Simulation summary

the reaction CH3CHC(O)CHC* + O* → CH3CC(O)CHC* + OH* on Ru(0001) / r²SCAN+rVV10//rev-vdW-DF2 (remark: not checked against measurements) / reaction energy E_rxn, non-interacting separate adsorbates: 1.04 eV
melt-quenched amorphous InGaZnO4 (quench rate 270 K/ps), Ga atom (bonded to 4 O; 3.86 Å from the defect) at interstitial H (charge -1; as a hydroxyl; nearest metals Ga at 2.5 Å, Ga at 2.6 Å, Zn at 2.6 Å, Ga at 2.8 Å and Zn at 2.9 Å) / LAK on r²SCAN geometries (remark: such values missed their lab check; a learned potential made the glass; it may ionize in a larger cell; metals trap two of the electrons, and in HSE06 such forms are almost never as stable as charge +1) / ⁷¹Ga QCC (C_Q): 18.3 MHz
bcc-Mo(110)/rs-TaN(111)/bcc-Mo(110) with an Ta-terminated, 7-atomic-layer TaN film, bottom layer first, near-coincidence cell with 6, 5 and 6 surface unit cells, strain no more than 0.9%, twist angles between neighbouring crystals' close-packed directions θ_1 = 19°, θ_2 = 19° / DFT (r2SCAN) (remark: this method missed its lab check; an idealized interface) / work of adhesion between the TaN and the upper Mo: 5.21 J/m2
Si(110), with one H on each top Si atom, etch step (*Si)(*SiH)2SiH + HF(g) + H2O(g) → (*Si)(*SiH)SiHF + *SiH2 + H2O(g) (HF breaking the Si-Si chain bond, with H2O as the proton's relay), 1.25 nm² cell / HSE06-D3(BJ)//r²SCAN+rVV10 (remark: not checked against measurements) / total binding energy of the two coadsorbed reactants relative to the free molecules and surface (negative if bound): -0.65 eV / ΔE_rxn with reactants and products at infinite separation: -0.07 eV / reaction energy ΔE_r (free reactants to adsorbed products, desorption excluded): -0.25 eV / E_des of the gaseous product: 0.18 eV
Al single atom on defective free-standing 1H-MoTe2 monolayer with one missing Mo atom / HSE06+rVV10 on r²SCAN+rVV10 geometries (remark: the same calculation in r2SCAN+rVV10 missed its lab check) / binding energy at the most stable site, relative to the free atom (positive = bound): 5.78 eV / ΔE_min (ref. adatom on pristine sheet): -4.03 eV
BHN(CH3)2/Mo(111) / optB88-vdW//rev-vdW-DF2 (remark: the same calculation in rev-vdW-DF2 missed its lab check) / formation energy ΔE_f with respect to gaseous BH3, NH3, CH4 and H2: -1.23 eV
methylated amorphous SiO2 with 2.8 Si-CH3/nm² and 1.4 OH/nm² (model of SiOCH), reaction [CHO2]* + Ru(tmm)(CO)3 → [CHO2]Ru(tmm)(CO)2* + CO (Ru(tmm)(CO)3 = tricarbonyl(trimethylenemethane)ruthenium) at a full inhibitor layer of HCOOH (bound by HCOOH + OH* → CHO2* + H2O; 1.4 per nm²), 1.45 nm² surface unit cell / HSE06-D3(BJ)//r²SCAN+rVV10 (remark: not checked against measurements; an unconfirmed saddle; one patch of a glass that a learned potential made; the slab may have a lower form) / apparent barrier (transition state vs. separated reactants): 1.43 eV / barrier height measured from the adsorbed state: 1.99 eV
SiMe3(NMe2) adsorbed on TiN(111), with a full layer of O in the places of the next N, and H on one O in three, coverage 1.08 per nm², intact / vdW-DF2 (remark: not checked against measurements; an idealized termination) / binding energy to the surface (negative if bound): -1.01 eV
interstitial W inside the layer of free-standing Janus 2H-WSSe monolayer / hybrid DFT (HSE06) (remark: a further charge may be stable) / upper end of the range of stable charges: 1 e / most negative thermodynamically stable charge: 0.00 e
Ir replacing Al at an asymmetric grain boundary of CsCl-type IrAl (Σ = 75, boundary planes (3 -4 0) and (2 -11 10), misorientation angle 52.2°), 5.95 antisite defects per nm², lowest-energy structure found / DFT (PBEsol) (remark: not checked against measurements) / average ΔE_seg per antisite with respect to substitution in bulk IrAl (negative values favor segregation): -1.54 eV
initially bare rutile TiO2(110), after replacing 3.5 O per nm² by 2 Cl each, 1.15 nm² cell / HSE06//r²SCAN+rVV10 (remark: sensitive to the slab's thickness) / highest occupied energy level in the top half of the slab with respect to vacuum: -8.68 eV / lowest unoccupied eigenvalue of the upper half of the slab, aligned to the vacuum level: -5.72 eV
wet-etch step in which aqueous F⁻ breaks the Si-Ge bond of the SiGe cluster model SiF3-GeH3, 3 additional explicit water molecules, 1 M etchant, associative pathway, not the lowest path found / DLPNO-CCSD(T)/CBS//B3LYP-D4 plus ωB97M-V/SMD solvation (remark: this method missed its lab check; rough, as a constrained structure stands in for a saddle; ωB97M-V's barriers for Ge and SiGe are far above those from measured etch rates) / overall free-energy barrier ΔG‡ (25 °C, largest climb from the reactants or any earlier minimum): 68.3 kJ/mol
bare AlN(10-10) surface, surface Al atom (bonded to 3 N, and to F of the adsorbate; level with the adsorbate-free surface's top heavy atom; Al-N 1.82 to 2.05 Å, Al-adsorbate F 1.76 Å) beside intact adsorbed WF6, at a coverage of 1.08/nm² / PBEsol ΔSCF on r²SCAN+rVV10 geometries (remark: its lab check passed, but had no case like this; partly dissociated, with a bond stretched by over 18%; at best metastable, as a reacted form is lower) / Al 2p3/2 BE shift from the substrate signal: 1.59 eV
Σ39 (111) twist grain boundary in fcc Rh / DFT (r2SCAN) (remark: not checked against measurements) / work of separation W_sep to relaxed, clean crystal surfaces: 3.83 J/m2 / work of separation of the perfect crystal along the grain boundary planes: 4.51 J/m2
LaF3(0001), top La atom (originally bonded to 9 F) carrying 1 Me2amd (the surface has 1 F fewer; Me2amd = N,N'-dimethylacetamidinate), surface unit cell of 1.33 nm² / r²SCAN+rVV10 / Bader net atomic charge (NAC) of La: 2.36 e / total Bader charge on the ligands: -0.66 e / outward relaxation of the La atom: 0.06 Å / shortest lanthanum–surface bond length: 2.41 Å / N_b(La–surface), remaining: 8
pseudomorphic V on Nb(100) / DFT (PBEsol) (remark: the same calculation in r2SCAN+rVV10 missed its lab check on wetting; the program warned about an electronic state) / adsorption energy per atom of the first monolayer, free-atom reference (positive = exothermic): 5.80 eV
Al0.75Sc0.25N in the NaCl (B1) structure with 18.8% zirconium on the metal sites and compensating metal vacancies on 6.25% of them, relaxed lattice parameters and positions (zero stress), one Al24Sc12Zr9N48 SQS, no configurational averaging / HSE06 on r²SCAN+rVV10 geometries (remark: this method missed its lab check) / calculated energy gap (counting any defect levels): 1.61 eV
the reaction Al(C2H5)3F* → Al(C2H5)2F* + C2H5* on Al-terminated Al3Ta(110) / harmonic transition-state theory on r²SCAN+rVV10//rev-vdW-DF2 (remark: the same calculation in rev-vdW-DF2 missed its lab check on barriers) / log10 of the rate constant of the forward reaction in s⁻¹ at 200 °C: 6.6 / log10 of the rate constant of the forward reaction in s⁻¹ at 300 °C: 7.7 / log10 of the rate constant of the forward reaction in s⁻¹ at 400 °C: 8.6 / log10 of the reverse reaction rate per site in s⁻¹ at unit coverages and 300 °C: 3.6
reaction cyclo[CH2CH2CHCHCH]* → CpH* + H* on Si-terminated MnP-type RhSi(011) (axes b < a < c) / harmonic transition-state theory on optB88-vdW//rev-vdW-DF2 (remark: the same calculation in rev-vdW-DF2 missed its lab check on barriers) / log10 of the rate constant of the forward reaction in s⁻¹ at 200 °C: 6.0 / log10 of the rate constant of the forward reaction in s⁻¹ at 300 °C: 7.4 / log10 of the rate constant of the forward reaction in s⁻¹ at 400 °C: 8.3 / log10 of the reverse reaction rate per site in s⁻¹ at unit coverages and 300 °C: 5.5
Ru on the W site at the (112)[1-10] symmetric tilt grain boundary in C11b WSi2, solute coverage of one atom per 0.82 nm² / DFT (PBEsol) (remark: not checked against measurements) / solute segregation energy to the energetically preferred site from a substitutional site in bulk WSi2 (negative if bound): -0.41 eV
amorphous Si2N2O, reaction Si-O + HF → Si-F + H-O of one molecule with one Si-O bond, at one 1.63 Å bond picked for a low transition state, with the attacked Si bonded to 3 O and 1 N, and the leaving O to 2 Si at an angle of 122° to the bond / rev-vdW-DF2 on r²SCAN+rVV10 geometries (remark: the same calculation in r2SCAN+rVV10 missed its lab check on reaction energies; a learned potential made the glass; the attacked bond doesn't fully break) / reaction energy relative to the gas-phase molecule and the pristine glass (negative = exothermic): -0.57 eV
baddeleyite-type HfO2, H in an interstitial position next to substitutional N on the O site (H_i–N_O), O site surrounded by 3 Hf atoms averaging 2.08 Å away, m_tot(q = +2) = 0 μB, m_tot(q = +1) = 1 μB / hybrid DFT (HSE06) (remark: a lower electronic state was found; one charge is never the lowest (negative U); one vibration describes it poorly; such values missed their lab check) / Huang-Rhys parameter for charge state +2, from the relaxed geometry of charge state +1: 37 / effective mode energy in charge state +2, one-dimensional +2/+1 configuration coordinate: 79 meV / Huang-Rhys parameter for charge state +1, from the relaxed geometry of charge state +2: 100 / effective mode energy in charge state +1, one-dimensional +2/+1 configuration coordinate: 32 meV
acidic Ta–O hydrolysis (cluster: TaO(OH)2-OTaO(OH)2, model for: Ta2O5, etchant: aq. H3O⁺), hydrolysis reaction, 3 additional explicit waters, etchant concentration 1 mol/L / PBE0-D3(BJ)/SMD//B3LYP-D4 (remark: this method missed its lab check; the metal has fewer neighbors than in many solids, so may react far more easily than its film; the metal may hold too few waters; ωB97M-V's barriers on metals are below measured ones; forms with a further bridge, which can be much lower, were left out) / overall free-energy barrier ΔG‡ (25 °C, largest climb from the reactants or any earlier minimum): 71.6 kJ/mol / per-bond log10 TST rate (rate in s⁻¹) for 1 M etchant at T = 25 °C: 0.3
hafnon (HfSiO4), Hf vacancy defect (Vac_Hf), N↑ − N↓ equivalent to 1 μB at q = -3 and 0 μB at q = -4 / hybrid DFT (HSE06) (remark: one charge is never the lowest (negative U)) / configuration-coordinate difference ΔQ between the q = -3 and q = -4 equilibrium geometries: 2.62 amu^½ Å / ΔR_max between charge states -3 and -4: 0.17 Å
amorphous In-Ga oxide (In:Ga = 3:1), In atom (bonded to 6 O; 3.62 Å from the defect) at an O vacancy (charge +2; the missing O was bonded to 2 In and 1 Ga; nearest metals In at 2.5 Å, In at 2.6 Å, Ga at 2.9 Å, Ga at 3.1 Å and In at 3.5 Å) / LAK on r²SCAN geometries (remark: such values missed their lab check, which had only other elements; a learned potential made the glass; the sign means little, as η is near 1) / ¹¹⁵In NQCC (C_Q): -232 MHz
first intermediate in the aqueous cleavage of the Si-N bond of Si(OH)2-NH in the ring Si(OH)2NH(SiH2NH)3 (a cluster model of silicon nitride) by HF, 3 further explicit waters, etchant at 1 mol/L, associative path; at this point: adduct / B3LYP-D4/C-PCM / distance between the central Si and the leaving N: 1.749 Å / interatomic distance between Si and F in the new bond: 1.712 Å / bond angle between the newly attached and departing groups: 92 deg
cubic diamond (C), substitutional F (F_C), defect charge +2, spin moment 1 μ_B, 1×10²⁰ defects per cm³, phonon-electron scattering not included / HSE06 (partly with r²SCAN force constants) + T-matrix and Boltzmann transport (remark: the same calculation in r2SCAN missed its lab check on dopants that give free carriers; leaves out scattering by the defect's spin or reorientation; from a small supercell, whose images affect the defect strongly) / κ_L reduction at 300 K: 75 % / 300 K thermal resistivity rise due to defects: 1.2 m K/kW
Ge, substitutional B (B_Ge), Δμ_i = 0 for all elements, relative to the elemental phases / r²SCAN with HSE06 band edges (remark: an unsure finite-size correction; not checked against measurements) / defect formation energy at mid-gap: 0.69 eV / defect charge state q (E_F at midgap): -1 e
bare NiSi(010), in the setting Pnma, whose b is the shortest axis, surface Si atom (bonded to 4 Ni and Si, and to O of the adsorbate; 0.1 Å above the adsorbate-free surface's top heavy atom) beside intact adsorbed SOCl2, coverage 0.89 per nm² / RPBE ΔSCF on r²SCAN+rVV10 geometries (remark: its lab check passed, but had no case like this; the thin slab distorts; the surface is metastable, as it has a lower form; at best metastable, as a reacted form is lower) / binding energy of the Si 2p3/2 photoemission line (zero at the Fermi level, calibrated using one measured line): 100.06 eV / Si 2p3/2 BE shift from the substrate signal: 0.39 eV
Si4O5N2-on-silicon system with (001) substrate orientation, Si atom (bonded to 3 N at 1.73 to 1.76 Å and 1 Si at 2.38 Å; 1.5 Å from the defect's centre; 2.7 Å into the amorphous Si4O5N2 from the interface) at an O vacancy (charge 0; 1.3 Å into the amorphous Si4O5N2 from the interface) in a stack / hybrid DFT (HSE06) (remark: one small model of the interface) / IAO partial charge on Si in the ground state: 1.11 e
bare NiAl(110) surface, S atom (bonded to C, and to Al and Ni of the surface) of intact adsorbed COS, at a coverage of 1.08/nm² / r²SCAN ΔSCF on r²SCAN+rVV10 geometries (remark: its lab check passed, but had no case like this; at best metastable, as a reacted form is lower) / binding energy of the S 2p3/2 photoemission line (zero at the Fermi level, calibrated using one measured line): 161.91 eV
Si dangling bond back-bonded to three Si atoms near the Si2N2O/Si(001) interface, 1.0 Å into the Si from interface 2, total charge +1, reaction: Si-H → bare Si + H in a nearby bond / HISS (remark: one path at one site in one model; the products have a lower arrangement; the same calculation in HSE06 missed its lab check) / backward barrier: 0.56 eV